Formula & Functional & Remark & Result \\
\hline
(20-21) grain boundary in Ru with interstitial S at site 1 and substitutional S at the loose site & PET-MAD (a learned potential) & - & average segregation energy per defect -0.459 eV; interfacial energy of the grain boundary 0.21 J/m²; grain boundary excess volume 1.11 angstrom \\
(10-15) grain boundary in Ru with interstitial C at site 2, substitutional C at the loose site and substitutional S at the tight site & r2SCAN (on a learned potential's structure, coarse mesh) & - & average segregation energy per defect -1.03 eV \\
oxygen on a monolayer of Re on Co on Pd(111) at -4.9% strain & r2SCAN & may be unconverged & change in work function at a coverage of 1/4 monolayer 0.08 eV \\
O-covered Ti(0001) prepared by dosing 3 L of O$_2$ at 350 K & kinetic Monte Carlo on PET-MAD (a learned potential) & - & atomic oxygen coverage Θ 0.55 ML \\